According to rev-vdW-DF2, the sublimation Na4(C8H6F6NO)4(s) → Na4(C8H6F6NO)4(g) (C8H6F6NO has SMILES C=CCN=C(C=C([O-])C(F)(F)F)C(F)(F)F) (molecular crystal, space group P21/c, 4 formula units per primitive cell, an ordered model of a disordered crystal) (remark: this method missed its lab check on differences between like compounds; this functional's sublimation energies depend on the pseudopotentials) has a ΔE_sub (static, no vibrations) of 174.0 kJ mol⁻¹, a ΔH_subl at 298 K (est., static energy less 2RT) of 169.1 kJ mol⁻¹, a ΔE (crystal → unrelaxed gas-phase molecules) of 201.6 kJ mol⁻¹ and a conformational energy change from the in-crystal to the relaxed gas-phase geometry of -27.5 kJ mol⁻¹.
At the r2SCAN-D4//rev-vdW-DF2 level, solid V(C8H7F3NO2)3 (C8H7F3NO2 has SMILES Cc1nc(C=C([O-])C(F)(F)F)oc1C) (molecular crystal, space group P21/c, 4 formula units per primitive cell) (remark: the same calculation in rev-vdW-DF2 missed its lab check on differences between like compounds) shows a ΔE_sub (static, no vibrations) of 158.8 kJ mol⁻¹, a ΔH_subl at 298 K (est., static energy less 2RT) of 153.8 kJ mol⁻¹ and a D4 term of the sublimation energy excluding zero-point and thermal effects of 97.9 kJ mol⁻¹.
According to PBE0-D4//rev-vdW-DF2, solid Ti(C17H29)(C7H7) (C17H29 has SMILES CC(C)(C)c1cc(C(C)(C)C)[c-](C(C)(C)C)c1, C7H7 has SMILES C1=CC=C[CH-]C=C1) (molecular crystal, space group P21/c, 4 formula units per primitive cell, hypothetical packing copied from the Zr analogue) (remark: the same calculation in rev-vdW-DF2 missed its lab check on differences between like compounds) has a ΔE_sub (static, no vibrations) of 98.3 kJ mol⁻¹, a ΔH_subl at 298 K (est., static energy less 2RT) of 93.4 kJ mol⁻¹ and a D4 term of the sublimation energy excluding zero-point and thermal effects of 124.2 kJ mol⁻¹.
At the r2SCAN+rVV10//rev-vdW-DF2 level, the transfer of CdBr2 from the crystal to the gas phase (layered structure, space group R-3m, 1 formula unit per primitive cell) (remark: the same calculation in rev-vdW-DF2 missed its lab check on differences between like compounds; the volume may be wrong, to judge by measurements) shows a ΔE_sub (static, no vibrations) of 180.2 kJ mol⁻¹ and an enthalpy of sublimation at 298 K of 176.7 kJ mol⁻¹.
At the rev-vdW-DF2 level, solid Ti(C10H24N2P)2(NMe2)2 (C10H24N2P has SMILES CN(C)P(=[N-])(C(C)(C)C)C(C)(C)C) (molecular crystal, space group P21/c, 4 formula units per primitive cell) (remark: this method missed its lab check on differences between like compounds; this functional's sublimation energies depend on the pseudopotentials) shows a ΔE_sub (static, no vibrations) of 151.1 kJ mol⁻¹, a ΔH_subl at 298 K (est., static energy less 2RT) of 146.1 kJ mol⁻¹, a ΔE (crystal → unrelaxed gas-phase molecules) of 158.5 kJ mol⁻¹ and a conformational energy change from the in-crystal to the relaxed gas-phase geometry of -7.4 kJ mol⁻¹.
According to r2SCAN+rVV10//rev-vdW-DF2, solid Er(C5H4SiMe3)3 (C5H4SiMe3 has SMILES C[Si](C)(C)c1cc[cH-]c1) (molecular crystal, space group Pbca, 8 formula units per primitive cell, an ordered model of a disordered crystal) (remark: the same calculation in rev-vdW-DF2 missed its lab check on differences between like compounds) has a ΔE_sub (static, no vibrations) of 154.9 kJ mol⁻¹ and a ΔH_subl at 298 K (est., static energy less 2RT) of 149.9 kJ mol⁻¹.
At the rev-vdW-DF2 level, the sublimation Cu2(C6H6F9O3P)4(O2CCF3)2(s) → Cu2(C6H6F9O3P)4(O2CCF3)2(g) (C6H6F9O3P has SMILES FC(F)(F)COP(OCC(F)(F)F)OCC(F)(F)F) (molecular crystal, space group P21/c, 2 formula units per primitive cell, an ordered model of a disordered crystal) (remark: this method missed its lab check on differences between like compounds; this functional's sublimation energies depend on the pseudopotentials) shows a ΔE_sub (static, no vibrations) of 225.5 kJ mol⁻¹, an enthalpy of sublimation at 298 K of 219.7 kJ mol⁻¹, a ΔE (crystal → unrelaxed gas-phase molecules) of 281.8 kJ mol⁻¹ and a conformational energy change from the in-crystal to the relaxed gas-phase geometry of -56.2 kJ mol⁻¹.
According to r2SCAN+rVV10//rev-vdW-DF2, solid Gd(C11H21Si2)3 (C11H21Si2 has SMILES C[Si](C)(C)c1cc[c-]([Si](C)(C)C)c1) (molecular crystal, space group P21/c, 4 formula units per primitive cell, hypothetical packing copied from the Y analogue) (remark: the same calculation in rev-vdW-DF2 missed its lab check on differences between like compounds) has a ΔE_sub (static, no vibrations) of 177.9 kJ mol⁻¹ and a ΔH_subl at 298 K (est., static energy less 2RT) of 172.9 kJ mol⁻¹.
At the PBE0-D4//rev-vdW-DF2 level, the sublimation 1/2 Ga2(C4H7O3)2(Me)4(s) → GaC6H13O3(g) (C4H7O3 has SMILES COC(=O)C(C)[O-]) (molecular crystal, space group P21, 2 formula units per primitive cell) (remark: the same calculation in rev-vdW-DF2 missed its lab check on differences between like compounds) shows a ΔE_sub (static, no vibrations) of 114.7 kJ mol⁻¹ and an enthalpy of sublimation at 298 K of 108.6 kJ mol⁻¹.
At the rev-vdW-DF2 level, solid Hf(C15H39N4Si3)(NHtBu) (C15H39N4Si3 has SMILES C[Si](C)(C)[N-]CCN(CC[N-][Si](C)(C)C)CC[N-][Si](C)(C)C) (molecular crystal, space group Cc, 2 formula units per primitive cell, hypothetical packing copied from the Zr analogue, an ordered model of a disordered crystal) (remark: this method missed its lab check on differences between like compounds; this functional's sublimation energies depend on the pseudopotentials) shows a ΔE_sub (static, no vibrations) of 140.8 kJ mol⁻¹, an enthalpy of sublimation at 298 K of 138.3 kJ mol⁻¹, a ΔE (crystal → unrelaxed gas-phase molecules) of 148.1 kJ mol⁻¹ and a conformational energy change from the in-crystal to the relaxed gas-phase geometry of -7.3 kJ mol⁻¹.
According to r2SCAN-D4//rev-vdW-DF2, solid Sr(C12H26O6)(hfac)2 (C12H26O6 has SMILES COCCOCCOCCOCCOCCOC) (molecular crystal, space group C2/c, 4 formula units per primitive cell, hypothetical packing copied from the Ba analogue) (remark: the same calculation in rev-vdW-DF2 missed its lab check on differences between like compounds) has a ΔE_sub (static, no vibrations) of 137.5 kJ mol⁻¹, a ΔH_subl at 298 K (est., static energy less 2RT) of 132.5 kJ mol⁻¹ and a D4 term of the sublimation energy excluding zero-point and thermal effects of 91.3 kJ mol⁻¹.
At the r2SCAN+rVV10//rev-vdW-DF2 level, the sublimation Li2(C10H18N3)2(s) → Li2(C10H18N3)2(g) (C10H18N3 has SMILES CN(C)Cc1ccc(CN(C)C)[n-]1) (molecular crystal, space group P21/c, 4 formula units per primitive cell) (remark: the same calculation in rev-vdW-DF2 missed its lab check on differences between like compounds) shows a ΔE_sub (static, no vibrations) of 141.1 kJ mol⁻¹ and a ΔH_subl at 298 K (est., static energy less 2RT) of 136.2 kJ mol⁻¹.
According to r2SCAN+rVV10//rev-vdW-DF2, solid Co(C10H16BN4)2 (C10H16BN4 has SMILES Cc1cc(C)n([BH2-]n2nc(C)cc2C)n1) (molecular crystal, space group P21/c, 4 formula units per primitive cell) (remark: the same calculation in rev-vdW-DF2 missed its lab check on differences between like compounds) has a ΔE_sub (static, no vibrations) of 181.1 kJ mol⁻¹ and a ΔH_subl at 298 K (est., static energy less 2RT) of 176.2 kJ mol⁻¹.
According to rev-vdW-DF2, solid Fe(C7H7O2)(C5H5) (C7H7O2 has SMILES COC([O-])=C1C=CC=C1) (molecular crystal, space group P21/c, 8 formula units per primitive cell) (remark: this method missed its lab check on differences between like compounds; this functional's sublimation energies depend on the pseudopotentials) has a ΔE_sub (static, no vibrations) of 105.1 kJ mol⁻¹, a ΔH_subl at 298 K (est., static energy less 2RT) of 100.1 kJ mol⁻¹, a ΔE (crystal → unrelaxed gas-phase molecules) of 108.4 kJ mol⁻¹ and a conformational energy change from the in-crystal to the relaxed gas-phase geometry of -3.4 kJ mol⁻¹.
According to r2SCAN-D4//rev-vdW-DF2, the sublimation 1/3 Ag3(C8H10F3N2)3(s) → AgC8F3H10N2(g) (C8H10F3N2 has SMILES CC(C)(C)c1cc(C(F)(F)F)[n-]n1) (molecular crystal, space group P21/c, 4 formula units per primitive cell, an ordered model of a disordered crystal) (remark: the same calculation in rev-vdW-DF2 missed its lab check on differences between like compounds) has a ΔE_sub (static, no vibrations) of 285.6 kJ mol⁻¹ and a ΔH_subl at 298 K (est., static energy less 2RT) of 280.6 kJ mol⁻¹.
According to rev-vdW-DF2, solid Pb(C9H16NS2)2 (C9H16NS2 has SMILES CCN(C(=S)[S-])C1CCCCC1) (molecular crystal, space group P-1, 2 formula units per primitive cell) (remark: this method missed its lab check on differences between like compounds; this functional's sublimation energies depend on the pseudopotentials) has a ΔE_sub (static, no vibrations) of 200.3 kJ mol⁻¹, an enthalpy of sublimation at 298 K of 198.0 kJ mol⁻¹, a ΔE (crystal → unrelaxed gas-phase molecules) of 219.7 kJ mol⁻¹ and a conformational energy change from the in-crystal to the relaxed gas-phase geometry of -19.4 kJ mol⁻¹.
At the r2SCAN+rVV10//rev-vdW-DF2 level, the sublimation Ti2(iPr-amd)2Cl6(s) → Ti2(iPr-amd)2Cl6(g) (molecular crystal, space group P21/c, 2 formula units per primitive cell) (remark: the same calculation in rev-vdW-DF2 missed its lab check on differences between like compounds) shows a ΔE_sub (static, no vibrations) of 191.8 kJ mol⁻¹ and an enthalpy of sublimation at 298 K of 188.8 kJ mol⁻¹.
According to r2SCAN-D4//rev-vdW-DF2, solid Pb(C12H20P)2 (C12H20P has SMILES CC(C)(C)c1ccc(C(C)(C)C)[p-]1) (molecular crystal, space group P21/c, 8 formula units per primitive cell, an ordered model of a disordered crystal) (remark: the same calculation in rev-vdW-DF2 missed its lab check on differences between like compounds) has a ΔE_sub (static, no vibrations) of 122.5 kJ mol⁻¹, a ΔH_subl at 298 K (est., static energy less 2RT) of 117.5 kJ mol⁻¹ and a D4 term of the sublimation energy excluding zero-point and thermal effects of 92.8 kJ mol⁻¹.
At the rev-vdW-DF2 level, solid Co(C8H15N2O)2 (C8H15N2O has SMILES CC([O-])=C(C)N=NC(C)(C)C) (molecular crystal, space group P21212, 6 formula units per primitive cell) (remark: this method missed its lab check on differences between like compounds; this functional's sublimation energies depend on the pseudopotentials) shows a ΔE_sub (static, no vibrations) of 130.5 kJ mol⁻¹, a ΔH_subl at 298 K (est., static energy less 2RT) of 125.5 kJ mol⁻¹, a ΔE (crystal → unrelaxed gas-phase molecules) of 140.3 kJ mol⁻¹ and a conformational energy change from the in-crystal to the relaxed gas-phase geometry of -9.8 kJ mol⁻¹.
According to r2SCAN+rVV10//rev-vdW-DF2, solid Hf(C6H6NO)2(OiPr)2 (C6H6NO has SMILES Cc1cccc([O-])n1) (molecular crystal, space group P21/c, 8 formula units per primitive cell, hypothetical packing copied from the Ti analogue) (remark: the same calculation in rev-vdW-DF2 missed its lab check on differences between like compounds) has a ΔE_sub (static, no vibrations) of 139.7 kJ mol⁻¹ and a ΔH_subl at 298 K (est., static energy less 2RT) of 134.8 kJ mol⁻¹.
At the PBE0-D4//rev-vdW-DF2 level, solid C20H44Cl2N4Si2 (SMILES CC(C)(C)N1CCN(C(C)(C)C)[Si]1(Cl)[Si]1(Cl)N(C(C)(C)C)CCN1C(C)(C)C) (molecular crystal, space group P21/c, 4 formula units per primitive cell) (remark: the same calculation in rev-vdW-DF2 missed its lab check on differences between like compounds) shows a ΔE_sub (static, no vibrations) of 116.7 kJ mol⁻¹, a ΔH_subl at 298 K (est., static energy less 2RT) of 111.8 kJ mol⁻¹ and a D4 term of the sublimation energy excluding zero-point and thermal effects of 137.1 kJ mol⁻¹.
At the PBE0-D4//rev-vdW-DF2 level, solid Y(ptac)3(bipy) (molecular crystal, space group P-1, 2 formula units per primitive cell, hypothetical packing copied from the Er analogue) (remark: the same calculation in rev-vdW-DF2 missed its lab check on differences between like compounds) shows a ΔE_sub (static, no vibrations) of 181.6 kJ mol⁻¹, a ΔH_subl at 298 K (est., static energy less 2RT) of 176.7 kJ mol⁻¹ and a D4 term of the sublimation energy excluding zero-point and thermal effects of 186.4 kJ mol⁻¹.
According to PBE0-D4//rev-vdW-DF2, solid Gd(C13H32N3Si2)(hmds)2 (C13H32N3Si2 has SMILES CC(C)N=C([N-]C(C)C)N([Si](C)(C)C)[Si](C)(C)C) (molecular crystal, space group P21/c, 4 formula units per primitive cell, hypothetical packing copied from the Ce analogue) (remark: the same calculation in rev-vdW-DF2 missed its lab check on differences between like compounds) has a ΔE_sub (static, no vibrations) of 134.8 kJ mol⁻¹, a ΔH_subl at 298 K (est., static energy less 2RT) of 129.9 kJ mol⁻¹ and a D4 term of the sublimation energy excluding zero-point and thermal effects of 174.2 kJ mol⁻¹.